Simulation summary

otherwise H-covered Si(001)-2×1, band of the bend of OH bonded to Ge (one mode per cell) at the reacting site after the step H2O(g) → OH* + H* (at the two atoms of one dimer (bare Ge and bare Ge)), 2.4 nm² cell by r²SCAN+rVV10 (remark: not checked against measurements; this method's intensities are noisy on Si and Ge, and weak ones by twofold or more; the product may have lower forms) -> infrared intensity per cell for polarization perpendicular to the surface 35 km/mol
α-cristobalite SiO2(101) surface with 4.9 single silanol groups per nm², band of the rock of CH3 bonded to C (the 2nd highest in wavenumber of 3 such; 2 modes per cell) at the reacting site after the step O-H* + Hf(NEtMe)4 → O-Hf(NEtMe)3* + HNEtMe, 1.6 nm² supercell by r²SCAN+rVV10 (remark: not checked against measurements; the product may have lower forms) -> infrared intensity per cell for polarization perpendicular to the surface 4.9 km/mol